First-principles data

| formula | symmetry | method | remark | result |
|---|---|---|---|---|
| Mo2RhPt | P3m1 | optB88-vdW | doubtful: it includes the strain energy of another functional's geometry | ΔH_f 0.02 eV per atom |
| NaCl-type scandium bismuthide | - | PET-MAD-S 1.6 (machine-learned potential) | without LO-TO splitting | highest optical phonon frequency at Γ 180 cm-1 |